At the rev-vdW-DF2 level, FeOCl [Pmmn, No. 59] (remark: not the ground state) shows a magnetization M of 1.30 Bohr magnetons per atom.
At the GGA-PBE level, Ni2Rh3Ru [C2/m, No. 12] shows a magnetization M of 0.13 Bohr magnetons per atom.
According to r²SCAN, Co6Rh4PtIr [P1, No. 1] has a magnetization M of 1.41 Bohr magnetons per atom.
At the GGA-PBEsol level, a (001) film of ZnTi2 (about 11 Å thick, with Hf for the outermost Ti) shows a magnetization M of 0.10 Bohr magnetons per atom.
At the PBE+D3(BJ) level, a sheet of TiNiCl6 [R3, No. 146] (1 layer) shows a magnetization M of 0.25 Bohr magnetons per atom.
According to GGA-PBE, a GaMnNi2(100) slab [I4/mmm, No. 139] (5.6 Å film) has a magnetization M of 1.06 Bohr magnetons per atom.
According to GGA-PBE, an Ag2AuTi(110) slab [P4/mmm, No. 123] (9.5 Å film) has a magnetization M of 0.33 Bohr magnetons per atom.
At the GGA-PBE level, the (100) surface of RuFe2 [Fmmm] (4.3 Å film) shows a magnetization M of 1.89 Bohr magnetons per atom.
According to GGA-PBEsol, a (10-10) film of TiAgGe (about 12 Å thick (on the ordered crystal's own axes), with Zn for the outermost Ag) has a magnetization M of 0.08 Bohr magnetons per atom.
According to LDA, a (10-10) film of CrPtSb2 (about 7 Å thick, with As for the outermost Sb) has a magnetization M of 0.77 Bohr magnetons per atom.
At the GGA-PBEsol level, a FeCo(010) slab [P21/m, No. 11] (7.9 Å film) shows a magnetization M of 2.23 Bohr magnetons per atom.
At the GGA-PBEsol level, the (0001) surface of hcp Co [P63/mmc] (15.9 Å film) shows a magnetization M of 1.66 Bohr magnetons per atom.
At the HSE03 level, a sheet of CdCl2-type CoCl2 (1 layer) shows a magnetization M of 1.00 Bohr magnetons per atom.
According to r²SCAN, CoRuTa2 [P4/mmm, No. 123] (remark: not the ground state) has a magnetization M of 0.53 Bohr magnetons per atom.
At the GGA-PBE level, a Fe2B(101) slab [I4/mcm, No. 140] (6.4 Å film) shows a magnetization M of 1.43 Bohr magnetons per atom.
According to GGA-PBE, the (100) surface of AgCoGaO3 [Pmn21] (6.0 Å film) has a magnetization M of 0.52 Bohr magnetons per atom.
At the r²SCAN level, the (001) surface of NiFe [Pmma] (4.3 Å film) shows a magnetization M of 1.91 Bohr magnetons per atom.
At the GGA-PBEsol level, a L10 PdFe(110) slab [P4/mmm, No. 123] (3.8 Å film) shows a magnetization M of 1.73 Bohr magnetons per atom.
At the WC level, NiCo2Ta [R-3m, No. 166] shows a magnetization M of 0.00 Bohr magnetons per atom.
According to GGA-PBEsol, Cr2Ti5HfN8 [I4/mmm, No. 139] (remark: not the ground state) has a magnetization M of 0.27 Bohr magnetons per atom.
According to LDA, a thortveitite-type V2Mn2O7(010) slab (4.3 Å film) has a magnetization M of 0.91 Bohr magnetons per atom.
According to r²SCAN, the (0001) surface of Fe3Sn [P63/mmc] (8.5 Å film) has a magnetization M of 1.95 Bohr magnetons per atom.
According to GGA-PBE, Fe2Ni [Immm] has a magnetization M of 1.96 Bohr magnetons per atom.
At the BLYP level, a B20 MnSi(001) slab (6.7 Å film) shows a magnetization M of 0.85 Bohr magnetons per atom.